Relaxed structures from a DFT study of Fe on In's site near the interface of amorphous HfO2 on amorphous In3GaZn2O8

They can include metastable forms and reference structures, such as a clean host or a free molecule. Learned potentials proposed many of the starting structures, and made any amorphous part.

A periodic cell (FeGa10Hf40In29O160Zn20, charge +3, net moment 2 μB), relaxed in HSE06:
260
Lattice="11 0 0 0 11 0 0 0 26.6804" pbc="T T T"
In 1.663 9.128 0.187
O 4.129 5.7 0.343
O 4.592 0.118 0.643
Fe 9.747 1.482 0.59
O 3.443 8.256 0.719
Ga 0.534 3.846 0.831
O 10.379 5.293 0.874
O 0.442 7.592 1.01
Zn 4.876 1.926 1.209
O 0.514 1.99 1.165
O 7.492 9.865 1.329
O 6.949 5.285 1.419
Zn 6.869 7.328 1.425
O 8.815 7.37 1.54
In 9.588 9.383 1.716
In 4.798 9.512 1.928
O 0.709 10.021 1.879
O 9.404 0.574 2.079
In 3.725 6.523 2.131
Zn 7.242 0.509 2.283
In 1.734 0.836 2.336
Ga 0.633 6.289 2.317
O 1.348 4.488 2.423
In 8.803 5.282 2.366
O 6.439 2.298 2.502
Zn 5.855 4.114 2.451
O 3.414 2.096 2.568
O 5.388 7.627 2.78
O 9.336 3.327 2.885
O 3.054 10.281 3.065
O 2.065 7.09 3.187
O 4.507 4.993 3.455
O 5.785 10.68 3.475
Zn 3.003 3.709 3.552
O 10.417 6.071 3.682
In 1.498 8.999 3.68
O 10.174 9.2 3.836
Zn 4.225 0.745 3.871
Zn 7.862 2.551 3.914
O 0.663 1.487 4.126
In 0.013 3.777 4.119
O 7.839 5.666 4.261
In 10.051 0.218 4.506
O 8.088 0.696 4.725
In 5.772 6.587 4.709
In 9.185 7.481 4.704
O 7.232 8.127 4.899
O 1.884 3.801 5.141
In 6.623 9.987 5.287
O 3.517 1.398 5.474
O 7.126 3.111 5.652
O 3.857 6.912 5.681
O 1.81 9.07 5.696
O 9.823 3.822 5.755
Ga 8.08 4.713 5.902
In 1.586 1.572 6.181
O 4.715 9.776 6.276
O 10.841 0.206 6.445
In 2.67 5.315 6.388
O 6.294 5.491 6.39
Ga 3.377 8.485 6.521
O 9.883 8.054 6.553
Ga 4.242 0.463 6.906
In 7.677 1.474 6.887
Zn 5.538 3.599 6.93
Zn 0.361 9.272 6.958
O 7.501 10.429 7.118
O 5.608 1.59 7.366
O 8.777 5.425 7.496
O 1.033 5.634 7.533
O 3.864 4.239 7.603
In 10.584 4.104 7.739
O 2.724 0.417 7.891
O 0.878 2.398 7.968
Ga 9.167 7.159 7.954
O 9.107 2.334 8.06
Zn 6.461 6.065 8.207
O 2.905 8.161 8.275
In 10.416 0.664 8.526
O 7.544 7.648 8.737
O 6.387 4.088 8.836
O 0.538 9.826 8.842
Zn 1.51 6.807 9.037
In 7.086 9.754 9.052
O 10.423 7.071 9.3
Zn 5.467 1.357 9.381
Zn 2.21 1.995 9.355
In 2.694 9.873 9.487
O 5.042 10.422 9.544
In 4.382 4.501 9.63
O 7.327 1.208 9.704
O 9.107 10.072 9.693
In 8.057 3.347 9.757
O 10.047 4.279 9.814
O 4.059 2.484 9.919
O 5.334 6.443 9.85
Ga 10.546 8.845 10.241
O 2.71 5.702 10.289
O 10.476 1.232 10.499
O 2.378 0.494 10.743
O 1.346 8.077 10.719
Ga 9.818 5.943 10.802
In 7.048 7.122 10.994
In 3.828 7.247 11.103
In 8.577 0.568 11.218
O 1.707 2.989 11.224
O 8.035 5.311 11.206
O 6.725 9.16 11.158
O 9.191 7.7 11.327
O 3.62 9.196 11.538
Ga 5.213 10.167 11.517
In 10.657 3.059 11.564
Zn 0.789 0.386 11.777
O 8.558 2.702 11.75
In 3.633 1.939 11.927
O 4.1 4.1 12.123
In 2.083 4.812 12.135
O 10.834 9.715 12.108
O 5.493 0.903 12.237
O 10.913 5.245 12.183
O 5.43 6.811 12.554
In 1.322 8.318 12.797
Zn 8.083 4.204 12.896
O 10.888 1.533 13.14
In 9.149 8.791 13.084
O 8.205 10.765 13.065
O 2.612 6.623 13.226
Ga 5.041 5.149 13.261
O 2.728 1 13.591
O 5.257 9.883 13.687
O 6.441 4.135 13.818
O 10.702 7.469 13.867
O 1.272 3.915 13.985
Zn 5.881 8.073 14.03
O 7.743 7.773 14.109
Hf 6.388 0.444 14.22
O 9.298 4.431 14.424
Hf 10.996 5.55 14.383
Zn 3.449 10.319 14.385
Zn 9.751 0.641 14.489
Hf 1.301 1.969 14.61
O 2.201 8.806 14.698
O 4.371 5.345 15.008
O 5.215 1.954 15.086
Hf 3.152 7.007 15.333
O 0.5 0.088 15.429
O 8.106 0.45 15.4
O 10.336 2.473 15.559
Zn 8.304 6.818 15.605
O 4.873 8.041 15.709
Hf 5.818 3.907 15.76
O 1.493 5.942 15.838
O 2.448 2.349 16.236
O 9.973 5.969 16.244
O 5.863 10.788 16.203
O 7.44 2.791 16.403
O 7.094 5.38 16.386
O 3.156 10.689 16.359
Hf 9.125 3.952 16.51
Hf 1.347 9.771 16.669
Hf 4.351 1.24 16.831
O 7.609 7.943 17.1
Hf 7.815 0.912 17.304
O 4.636 3.427 17.347
O 2.507 7.847 17.305
O 10.806 8.292 17.329
Hf 5.817 8.985 17.286
O 0.118 4.092 17.542
Hf 0.602 6.399 17.634
O 9.531 10.692 17.675
Hf 2.002 3.294 17.909
O 9.278 2.105 18.177
O 5.931 1.292 18.3
O 8.636 4.688 18.283
Hf 9.063 8.825 18.337
Hf 7.052 6.038 18.365
O 5.279 7.308 18.381
O 7.261 10.077 18.504
O 1.368 10.623 18.509
O 3.364 1.87 18.692
O 2.162 5.178 18.691
O 4.626 9.779 18.794
O 0.885 2.108 19.087
Hf 3.49 8.052 19.197
Hf 10.517 0.521 19.275
Hf 5.188 2.988 19.42
Hf 10.089 3.649 19.432
O 6.058 4.746 19.4
O 10.673 5.833 19.5
O 8.332 7.189 19.493
O 1.449 7.689 19.726
O 10.14 9.412 19.922
Hf 2.579 0.59 20.112
Hf 6.181 10.986 20.148
O 6.77 2.228 20.48
Hf 1.513 5.742 20.615
O 3.639 6.596 20.594
O 9.877 1.923 20.684
O 8.719 4.436 20.732
O 4.509 1.038 20.788
O 2.919 9.586 20.767
O 0.713 0.107 21.023
O 0.498 3.965 21.037
O 4.266 3.673 21.127
Hf 9.279 6.316 21.128
O 7.925 10.816 21.051
Hf 0.739 9.01 21.187
O 2.27 1.895 21.725
O 5.794 9.585 21.698
Hf 7.446 3.42 21.906
O 0.101 6.948 21.867
Hf 0.302 2.12 22.112
O 7.964 7.548 22.073
Hf 4.364 5.503 22.182
O 6.375 5.106 22.406
O 2.264 5.607 22.491
Hf 7.852 9.502 22.489
Hf 4.065 2.189 22.673
Hf 3.994 9.195 22.674
O 10.027 9.311 22.693
O 1.957 8.567 22.854
O 8.848 5.34 23.017
O 4.029 0.142 23.242
O 6.143 2.225 23.168
O 8.835 2.57 23.19
O 4.757 7.313 23.208
O 4.035 4.065 23.633
O 0.432 0.652 23.777
Hf 7.212 6.496 23.775
Hf 1.317 6.835 23.772
O 0.342 3.191 23.865
O 8.433 10.793 24.192
O 7.09 8.527 24.263
Hf 9.607 4.21 24.495
Hf 10.392 10.073 24.457
Hf 7.477 1.694 24.563
O 3.119 1.989 24.732
O 3.891 9.193 24.823
O 10.912 5.83 24.859
O 2.78 6.303 25.005
O 5.729 5.84 25.071
O 6.109 0.267 25.227
O 7.79 3.559 25.236
O 0.498 8.407 25.156
Hf 3.994 0.165 25.323
Hf 1.079 1.836 25.37
O 8.411 6.162 25.423
Hf 3.631 4.265 25.587
Hf 4.45 7.343 25.589
Hf 7.261 9.721 25.934
O 2.069 0.053 26.099
O 9.254 9.044 26.1
O 10.548 0.407 26.199
O 10.213 2.901 26.162
O 1.852 3.649 26.253
Zn 6.602 4.587 26.323
Hf 10.008 7.041 26.275
O 5.078 3.221 26.506
O 8.197 1.239 26.621
O 5.971 8.314 26.672

A periodic cell (FeGa10Hf40In29O160Zn20, charge -2, net moment 3 μB), relaxed in HSE06:
260
Lattice="11 0 0 0 11 0 0 0 26.6804" pbc="T T T"
O 4.322 5.767 0.313
In 1.723 9.249 0.273
O 5.02 0.041 0.519
O 3.495 8.296 0.714
Ga 0.785 4.043 0.756
Fe 9.755 1.735 0.948
O 10.458 5.353 0.879
Zn 4.965 1.902 1.107
O 0.464 7.721 1.072
O 7.016 5.33 1.419
Zn 6.92 7.42 1.427
O 7.415 9.653 1.446
O 8.882 7.362 1.568
In 9.601 9.427 1.785
O 1.93 5.069 1.944
O 0.706 10.158 1.913
Zn 7.274 0.534 2.013
O 0.584 2.628 1.954
In 4.866 9.55 1.98
In 1.806 0.944 2.051
In 3.666 6.537 2.094
In 8.886 5.242 2.345
O 9.262 0.445 2.422
O 3.505 2.158 2.437
Zn 5.927 4.152 2.446
Ga 0.748 6.459 2.41
O 6.388 2.301 2.48
O 5.383 7.638 2.755
O 9.142 3.239 2.881
O 3.107 10.409 2.964
Zn 2.982 3.835 3.263
O 2.134 7.345 3.288
O 4.581 5.049 3.442
O 5.804 10.753 3.504
O 10.498 5.966 3.645
Zn 4.249 0.876 3.815
In 1.554 9.231 3.765
Zn 7.725 2.386 3.931
O 10.263 9.102 3.887
In 10.96 3.388 3.999
O 7.893 5.658 4.239
O 0.687 1.283 4.27
In 9.948 0.137 4.475
In 5.76 6.592 4.664
In 9.221 7.402 4.654
O 1.832 3.958 4.791
O 7.258 8.107 4.897
O 8.028 0.68 4.952
In 6.633 9.971 5.281
O 3.484 1.358 5.473
O 7.069 3.086 5.663
O 9.82 3.725 5.698
Ga 8.095 4.649 5.829
O 3.85 6.888 5.753
O 1.866 9.176 5.832
In 1.528 1.253 6.23
In 2.593 5.248 6.221
O 6.3 5.475 6.329
O 4.737 9.716 6.336
O 10.683 0.071 6.522
O 9.886 7.941 6.544
Ga 3.397 8.439 6.613
Zn 5.496 3.584 6.828
Ga 4.255 0.427 6.864
In 7.633 1.433 6.935
Zn 0.285 9.202 6.962
O 7.421 10.373 7.203
O 5.566 1.573 7.404
O 3.809 4.198 7.483
O 8.755 5.342 7.466
O 1.014 5.539 7.491
In 10.545 4.007 7.691
O 2.727 0.358 7.865
O 0.841 2.302 7.937
Ga 9.127 7.08 7.929
O 9.061 2.303 8.101
Zn 6.479 6.006 8.136
O 2.984 8.1 8.44
In 10.32 0.585 8.567
O 7.532 7.586 8.748
O 6.351 4.039 8.801
O 0.518 9.749 8.883
Zn 1.4 6.695 9.002
In 7.035 9.699 9.092
O 10.374 7.025 9.288
Zn 5.41 1.326 9.401
Zn 2.103 2.04 9.391
In 4.338 4.446 9.504
In 2.638 9.945 9.464
O 4.944 10.404 9.597
O 5.329 6.378 9.741
O 9.065 10.037 9.739
O 7.271 1.192 9.761
In 8.019 3.326 9.765
O 10.017 4.245 9.807
O 3.989 2.463 9.917
O 2.694 5.635 10.212
Ga 10.513 8.788 10.272
O 10.431 1.217 10.523
In 3.759 7.362 10.635
O 1.282 7.901 10.749
O 2.298 0.512 10.751
Ga 9.776 5.913 10.791
In 6.978 7.06 11.001
O 6.585 9.075 11.127
O 1.635 3.01 11.186
O 7.986 5.275 11.178
In 8.549 0.57 11.263
O 9.139 7.668 11.334
In 10.608 3.047 11.619
O 3.502 9.146 11.552
Ga 5.113 10.134 11.558
O 8.509 2.702 11.785
Zn 0.747 0.378 11.856
In 3.554 1.944 11.953
In 2.041 4.837 12.084
O 10.821 9.671 12.076
O 5.404 0.885 12.244
O 4.011 4.056 12.156
O 10.866 5.246 12.169
O 5.258 6.792 12.456
In 1.34 8.304 12.794
Zn 8.079 4.24 12.917
O 8.053 10.672 13.024
In 9.115 8.781 13.098
O 10.806 1.498 13.166
Ga 4.971 5.143 13.231
O 2.244 6.466 13.442
O 2.602 0.998 13.571
O 5.182 9.85 13.66
O 6.4 4.154 13.771
O 1.206 3.893 13.941
O 10.664 7.545 13.916
Zn 5.807 8.018 13.93
O 7.675 7.7 14.046
Hf 6.353 0.403 14.204
Zn 3.365 10.366 14.35
O 9.259 4.63 14.405
Hf 0.073 5.631 14.38
Zn 9.784 0.719 14.716
Hf 1.18 2.031 14.687
O 2.243 8.767 14.68
O 4.336 5.321 14.99
O 5.225 1.936 15.074
O 8.066 0.432 15.389
Hf 3.102 6.962 15.38
O 0.482 10.935 15.394
Zn 8.309 6.719 15.528
O 10.431 2.419 15.684
Hf 5.838 3.907 15.74
O 4.873 7.974 15.656
O 1.516 5.827 15.943
O 2.464 2.396 16.225
O 5.839 10.767 16.17
O 10.034 5.974 16.256
O 3.109 10.746 16.3
O 7.507 2.812 16.354
Hf 9.274 3.894 16.409
O 6.981 5.446 16.363
Hf 1.372 9.738 16.675
Hf 4.346 1.24 16.835
O 7.639 7.935 17.039
Hf 5.8 8.924 17.177
Hf 7.784 0.927 17.313
O 4.699 3.389 17.318
O 2.483 7.834 17.29
O 10.795 8.3 17.389
O 0.111 4.097 17.614
Hf 0.634 6.428 17.694
O 9.465 10.688 17.66
Hf 1.989 3.317 17.91
O 8.631 4.648 18.201
O 5.945 1.273 18.318
O 9.218 2.061 18.279
Hf 7.091 6.018 18.331
Hf 9.027 8.812 18.33
O 5.308 7.384 18.413
O 4.495 9.877 18.517
O 7.211 10.021 18.5
O 1.282 10.673 18.471
O 3.36 1.905 18.672
O 2.175 5.161 18.738
O 0.887 2.123 19.121
Hf 10.475 0.556 19.237
O 5.971 4.819 19.306
Hf 10.032 3.66 19.442
Hf 3.613 8.133 19.385
Hf 5.247 3.004 19.452
O 10.674 5.859 19.516
O 8.356 7.183 19.484
O 1.488 7.697 19.739
O 10.008 9.492 19.983
Hf 5.881 10.679 20.017
Hf 2.493 0.678 20.081
O 6.817 2.46 20.531
O 4.511 1.021 20.712
O 9.831 1.928 20.718
O 8.687 4.484 20.718
Hf 1.523 5.761 20.655
O 3.621 6.556 20.657
O 2.709 9.702 20.717
O 5.061 9.017 20.9
O 0.64 0.173 20.996
O 0.472 3.984 21.036
O 4.288 3.684 21.145
Hf 9.297 6.313 21.145
Hf 0.699 9.066 21.181
O 7.321 10.608 21.353
O 2.297 1.919 21.707
O 0.102 6.96 21.88
Hf 7.499 3.472 22.043
Hf 0.316 2.129 22.102
O 8.046 7.575 22.091
Hf 4.39 5.486 22.238
O 6.405 5.187 22.397
O 2.256 5.626 22.54
Hf 3.889 9.13 22.593
Hf 8.21 9.499 22.644
Hf 4.153 2.138 22.66
O 1.953 8.551 22.801
O 10.222 9.378 22.761
O 4.178 0.028 23.105
O 8.856 5.305 23.071
O 6.189 2.332 23.263
O 8.907 2.573 23.3
O 4.77 7.362 23.258
O 4.032 4.039 23.634
O 0.594 0.662 23.707
O 0.426 3.232 23.818
Hf 7.281 6.553 23.812
Hf 1.341 6.86 23.833
O 7.282 8.613 24.233
O 8.611 10.873 24.224
O 3.208 1.82 24.557
Hf 9.723 4.17 24.593
Hf 7.536 1.66 24.71
Hf 10.513 10.217 24.679
O 3.74 9.193 24.833
O 6.119 0.15 24.907
O 10.934 5.888 24.896
O 5.757 5.804 24.993
O 2.806 6.297 25.036
O 0.605 8.488 25.222
Hf 4.114 0.111 25.269
Hf 1.145 1.857 25.291
O 7.984 3.507 25.444
O 8.43 6.229 25.471
Hf 3.807 4.329 25.601
Hf 4.493 7.389 25.591
Hf 7.311 9.866 26.042
O 10.845 0.495 26.162
O 10.572 3.041 26.205
O 9.302 9.112 26.188
O 2.128 3.502 26.275
Zn 6.729 4.665 26.316
O 5.229 3.189 26.395
Hf 10.039 7.093 26.369
O 2.368 0.298 26.505
O 6.058 8.278 26.525
O 7.932 0.883 26.609
